{"compound": "TiNiSi4", "space_group": "F222", "system": "at 5 GPa", "method": "PW91", "electronic DOS in a window of about ±0.2 eV centered on the Fermi energy [states/eV per atom]": 0.553}
{"compound": "HfNbO4", "space_group": "R-3m", "method": "DFT-PBE", "electronic DOS in a window of about ±0.2 eV centered on the Fermi energy [states/eV per atom]": 1.006}